DFT-PBEsol run on SrPd2Sb2, (100) film, about 14 Å thick, with Cu for the outermost Pd finished: average distance from each atom to its closest neighbor = 2.746 Å, z_max − z_min of the atomic positions = 12.02 Å, distance from a substituted site to the nearest host atom in the film = 2.575 Å
DFT (r2SCAN) run on MoRu4Co in P-6m2, (11-20) surface, 5.4 Å film finished: average distance from each atom to its closest neighbor = 2.507 Å, slab thickness between the outermost nuclei = 4.059 Å, closest atom–atom distance = 2.406 Å
DFT-PBEsol run on CoHoGe2(001) surface in Cmcm, 4.1 Å slab finished: average distance from each atom to its closest neighbor = 2.465 Å, slab thickness between the outermost nuclei = 2.968 Å, closest atom–atom distance = 2.327 Å
DFT (r2SCAN) run on Ga4Ir5Nb(110) surface in P4/mmm, 4.2 Å slab finished: average distance from each atom to its closest neighbor = 2.599 Å, slab thickness between the outermost nuclei = 2.427 Å, closest atom–atom distance = 2.583 Å
DFT (r2SCAN) run on Sc2La2Ge2N(100) surface in I4/mmm, 6.5 Å slab finished: average distance from each atom to its closest neighbor = 2.518 Å, slab thickness between the outermost nuclei = 4.440 Å, closest atom–atom distance = 2.154 Å
DFT (r2SCAN) run on AgRhTe4(100) surface in P2/m, 10.2 Å slab finished: average distance from each atom to its closest neighbor = 2.657 Å, slab thickness between the outermost nuclei = 8.401 Å, closest atom–atom distance = 2.603 Å
DFT (r2SCAN) run on SnRh5(010) surface in Cmmm, 5.8 Å slab finished: average distance from each atom to its closest neighbor = 2.692 Å, slab thickness between the outermost nuclei = 3.743 Å, closest atom–atom distance = 2.692 Å
hybrid DFT (HSE06) run on NbK3O2S2(110) surface in Fmm2, 10.3 Å slab finished: average distance from each atom to its closest neighbor = 2.270 Å, slab thickness between the outermost nuclei = 9.347 Å, closest atom–atom distance = 1.776 Å
r²SCAN+D3(BJ) run on TcCl3 (technetium trichloride) in C2/m, ultrathin sheet, 1 ML finished: average distance from each atom to its closest neighbor = 2.364 Å, z_max − z_min of the atomic positions = 3.336 Å, cell parameter a = 6.068 Å, b = 9.468 Å
DFT (r2SCAN) run on In2Ca2Sr2N(110) surface in I41/amd, 7.3 Å slab finished: average distance from each atom to its closest neighbor = 2.503 Å, slab thickness between the outermost nuclei = 6.405 Å, closest atom–atom distance = 2.183 Å
hybrid DFT (HSE06) run on AgCs2Cl7(010) surface in I4/mmm, 15.1 Å slab finished: average distance from each atom to its closest neighbor = 2.576 Å, slab thickness between the outermost nuclei = 15.00 Å, closest atom–atom distance = 2.266 Å
DFT (r2SCAN) run on Zr4TiN5 in I4/m, (110) surface, 10.0 Å film finished: average distance from each atom to its closest neighbor = 2.156 Å, slab thickness between the outermost nuclei = 8.950 Å, closest atom–atom distance = 2.087 Å